FeHf2PdSb2 [I-42d] / DFT (r2SCAN) / mean electron mass: 1.10 electron masses
Hf13S24 [P-1] / DFT (r2SCAN) / states at Fermi level with spin-orbit coupling: 0.30 per eV per atom / cohesive energy with spin-orbit coupling: 5.80 eV/atom